Calculated properties

Crystal, Space group, System, Theory, Calculated direct band gap [eV]
barium tritelluride, "P-42_1m, no. 113", -, PBEsol, 0.741
ZrLi4CO6, "C2, no. 5", at 16 gigapascals, AM05, 4.229